{"compound": "AlIn₂SbAs₂", "space_group": "P3m1", "method": "r²SCAN", "density [g/cm^3]": 5.104, "average nearest-neighbor distance [Å]": 2.588, "cell parameter a [Å]": 4.319, "c [Å]": 10.64, "avg. NN distance at the Sb site (4 neighbors) [Å]": 2.763}
{"compound": "Hg₄PbS₄Se", "space_group": "R3m", "method": "r²SCAN", "density [g/cm^3]": 7.144, "average nearest-neighbor distance [Å]": 2.603, "cell parameter a [Å]": 4.229, "c [Å]": 54.79, "avg. NN distance at the Pb site (4 neighbors) [Å]": 2.928}
{"compound": "GaFeSi", "space_group": "F4̄3m", "method": "r²SCAN", "remark": "doubtful: a missing or small moment may come from starting with too little spin, or none", "density [g/cm^3]": 6.165, "average nearest-neighbor distance [Å]": 2.378, "cell parameter a [Å]": 5.491, "avg. NN distance at the Si site (4 neighbors) [Å]": 2.378}
{"compound": "ordered Hf₀.₅Ti₀.₅Ta₄Mo", "space_group": "P1̄", "method": "GGA-PBEsol", "density [g/cm^3]": 14.85, "average nearest-neighbor distance [Å]": 2.764, "cell parameter a [Å]": 5.380, "unit-cell edge length b [Å]": 6.453, "c [Å]": 7.166, "Ti–neighbour distance averaged over the 8 closest atoms [Å]": 2.849}
{"compound": "GaLiSi", "space_group": "P6₃/mmc", "method": "HSE", "density [g/cm^3]": 3.092, "average nearest-neighbor distance [Å]": 2.588, "cell parameter a [Å]": 4.073, "c [Å]": 7.833, "avg. NN distance at the Li site (12 neighbors) [Å]": 3.060}
{"compound": "ordered Ta₀.₅Nb₀.₅W₅", "space_group": "P1̄", "method": "r²SCAN", "density [g/cm^3]": 18.05, "average nearest-neighbor distance [Å]": 2.742, "cell parameter a [Å]": 5.289, "unit-cell edge length b [Å]": 6.365, "c [Å]": 6.949, "Ta–neighbour distance averaged over the 8 closest atoms [Å]": 2.779}
{"compound": "BaSr2CaO4", "space_group": "Cmmm", "method": "HSE", "density [g/cm^3]": 5.029, "average nearest-neighbor distance [Å]": 2.533, "cell parameter a [Å]": 7.322, "unit-cell edge length b [Å]": 10.33, "c [Å]": 3.639, "Sr–neighbour distance averaged over the 6 closest atoms [Å]": 2.584}
{"compound": "Ba2Ca4Se5S", "space_group": "C2", "method": "r²SCAN", "density [g/cm^3]": 4.074, "average nearest-neighbor distance [Å]": 2.963, "cell parameter a [Å]": 7.587, "unit-cell edge length b [Å]": 13.06, "c [Å]": 7.585, "interaxial angle β in the conventional cell [deg]": 110.8}
{"compound": "Ba₄N₂FI", "space_group": "R3̄m", "method": "r²SCAN", "density [g/cm^3]": 5.516, "average nearest-neighbor distance [Å]": 2.916, "cell parameter a [Å]": 4.105, "c [Å]": 44.75, "avg. NN distance at the I site (6 neighbors) [Å]": 3.639}
{"compound": "ZnPtMg", "space_group": "Pm", "method": "GGA-PBEsol", "density [g/cm^3]": 10.42, "average nearest-neighbor distance [Å]": 2.675, "cell parameter a [Å]": 4.066, "unit-cell edge length b [Å]": 3.634, "c [Å]": 6.466, "interaxial angle β in the conventional cell [deg]": 108.2}
{"compound": "ordered YSb₀.₂As₀.₈", "space_group": "Immm", "method": "r²SCAN", "density [g/cm^3]": 5.588, "average nearest-neighbor distance [Å]": 2.915, "cell parameter a [Å]": 4.162, "unit-cell edge length b [Å]": 5.918, "c [Å]": 20.90, "avg. NN distance at the As site (6 neighbors) [Å]": 2.936}
{"compound": "Cs₃TeO₄H", "space_group": "P4̄3m", "method": "HSE", "density [g/cm^3]": 3.952, "average nearest-neighbor distance [Å]": 2.406, "cell parameter a [Å]": 6.286, "avg. NN distance at the Te site (4 neighbors) [Å]": 1.816}
{"compound": "ordered Si₀.₅Ge₀.₅", "space_group": "Pmma", "method": "r²SCAN", "density [g/cm^3]": 3.920, "average nearest-neighbor distance [Å]": 2.385, "cell parameter a [Å]": 3.921, "unit-cell edge length b [Å]": 3.926, "c [Å]": 5.544, "minimum distance from Si to any other atom [Å]": 2.368}
{"compound": "zinc-blende ZnS", "system": "ε_biax = -1% in the (110) plane", "observed": "unstrained ZnS (sphalerite, F-43m): density = 4.088 g/cm³ (at STP)", "method": "r²SCAN", "density [g/cm^3]": 4.192, "average nearest-neighbor distance [Å]": 2.320, "min. S–1NN distance [Å]": 2.320, "longest S bond length in the first coordination shell [Å]": 2.327, "out-of-plane strain normal to (110) [%]": 0.779}
{"compound": "ordered AuNiAs₀.₅P₀.₅", "space_group": "P4mm", "method": "r²SCAN", "density [g/cm^3]": 11.37, "average nearest-neighbor distance [Å]": 2.404, "cell parameter a [Å]": 3.948, "c [Å]": 5.781, "mean distance between the Au site and its first-shell neighbors [Å]": 2.896}
{"compound": "Ca3Zn3S4Te2", "space_group": "P3m1", "method": "r²SCAN", "density [g/cm^3]": 3.485, "average nearest-neighbor distance [Å]": 2.535, "cell parameter a [Å]": 4.171, "c [Å]": 22.13, "avg. NN distance at the Ca site (4 neighbors) [Å]": 2.830}
{"compound": "AlBNSb", "space_group": "Pmm2", "method": "r²SCAN", "density [g/cm^3]": 4.971, "average nearest-neighbor distance [Å]": 1.892, "cell parameter a [Å]": 2.769, "unit-cell edge length b [Å]": 3.780, "c [Å]": 5.540, "avg. NN distance at the Sb site (2 neighbors) [Å]": 2.424}
{"compound": "B8 AlAs", "observed": "AlAs (phase not stated): density = 3760 kg/m³ (4 K)", "method": "r²SCAN", "density [g/cm^3]": 4.684, "average nearest-neighbor distance [Å]": 2.625, "cell parameter a [Å]": 3.761, "c [Å]": 5.897, "minimum distance from Al to any other atom [Å]": 2.625}
{"compound": "ZrBi₂O₅", "space_group": "Cmc2₁", "method": "GGA-PBEsol", "density [g/cm^3]": 7.570, "average nearest-neighbor distance [Å]": 2.056, "cell parameter a [Å]": 16.55, "unit-cell edge length b [Å]": 5.627, "c [Å]": 5.551, "avg. NN distance at the Zr site (4 neighbors) [Å]": 1.965}
{"compound": "PdPtHf₂", "space_group": "P4/mmm", "method": "r²SCAN", "density [g/cm^3]": 15.08, "average nearest-neighbor distance [Å]": 2.866, "cell parameter a [Å]": 4.684, "c [Å]": 3.306, "avg. NN distance at the Hf site (12 neighbors) [Å]": 3.014}
{"compound": "Zn₂PdNiRh₂Ca₄", "space_group": "Cm", "method": "r²SCAN", "density [g/cm^3]": 5.481, "average nearest-neighbor distance [Å]": 2.690, "cell parameter a [Å]": 6.943, "unit-cell edge length b [Å]": 8.675, "c [Å]": 6.955, "interaxial angle β in the conventional cell [deg]": 106.8}
{"compound": "ordered BeMgS₀.₅Te₁.₅", "space_group": "Pmm2", "method": "HSE", "density [g/cm^3]": 3.995, "average nearest-neighbor distance [Å]": 2.482, "cell parameter a [Å]": 4.058, "unit-cell edge length b [Å]": 4.120, "c [Å]": 11.97, "avg. NN distance at the Mg site (4 neighbors) [Å]": 2.670}
{"compound": "ordered In₀.₅Sc₁.₅NAs", "space_group": "P3m1", "method": "r²SCAN", "density [g/cm^3]": 4.323, "average nearest-neighbor distance [Å]": 2.240, "cell parameter a [Å]": 3.822, "c [Å]": 12.98, "mean distance between the Sc site and its first-shell neighbors [Å]": 2.191}
{"compound": "Ru₄V₃Zr", "space_group": "Im3̄m", "method": "r²SCAN", "density [g/cm^3]": 9.314, "average nearest-neighbor distance [Å]": 2.658, "cell parameter a [Å]": 6.137, "V–neighbour distance averaged over the 8 closest atoms [Å]": 2.658, "Zr–neighbour distance averaged over the 8 closest atoms [Å]": 2.658}
{"compound": "InGa₂Sb₂", "space_group": "P3̄m1", "method": "r²SCAN", "density [g/cm^3]": 6.007, "average nearest-neighbor distance [Å]": 2.893, "cell parameter a [Å]": 4.609, "c [Å]": 7.480, "avg. NN distance at the Ga site (7 neighbors) [Å]": 3.025}
{"compound": "In₂Ir", "space_group": "P6̄2m", "method": "GGA-PBEsol", "density [g/cm^3]": 12.27, "average nearest-neighbor distance [Å]": 2.763, "cell parameter a [Å]": 7.368, "c [Å]": 3.644, "mean distance between the In site and its first-shell neighbors [Å]": 3.080}
{"compound": "CdRbPBr₃Cl₃", "space_group": "P1", "method": "GGA-PBEsol", "density [g/cm^3]": 3.190, "average nearest-neighbor distance [Å]": 2.468, "cell parameter a [Å]": 6.883, "unit-cell edge length b [Å]": 6.940, "c [Å]": 7.028, "avg. NN distance at the P site (6 neighbors) [Å]": 2.571}
{"compound": "La₂S₂Te", "space_group": "Immm", "method": "r²SCAN", "density [g/cm^3]": 4.307, "average nearest-neighbor distance [Å]": 2.947, "cell parameter a [Å]": 4.512, "unit-cell edge length b [Å]": 5.525, "c [Å]": 14.52, "avg. NN distance at the La site (6 neighbors) [Å]": 3.001}
{"compound": "Cu₂Sr", "space_group": "I4₁/amd", "method": "r²SCAN", "density [g/cm^3]": 5.402, "average nearest-neighbor distance [Å]": 2.698, "cell parameter a [Å]": 4.250, "c [Å]": 14.62, "avg. NN distance at the Cu site (3 neighbors) [Å]": 2.445}
{"compound": "PdPtHfAl", "space_group": "F4̄3m", "method": "r²SCAN", "density [g/cm^3]": 12.87, "average nearest-neighbor distance [Å]": 2.770, "cell parameter a [Å]": 6.397, "avg. NN distance at the Al site (8 neighbors) [Å]": 2.770}
{"compound": "MgPb3Sn2S6", "space_group": "P3m1", "method": "r²SCAN", "density [g/cm^3]": 6.091, "average nearest-neighbor distance [Å]": 2.873, "cell parameter a [Å]": 4.085, "c [Å]": 20.29, "avg. NN distance at the S site (6 neighbors) [Å]": 2.905}
{"compound": "Sc₂PN", "space_group": "R3̄m", "method": "r²SCAN", "density [g/cm^3]": 3.804, "average nearest-neighbor distance [Å]": 2.393, "cell parameter a [Å]": 3.413, "c [Å]": 17.51, "avg. NN distance at the N site (6 neighbors) [Å]": 2.329}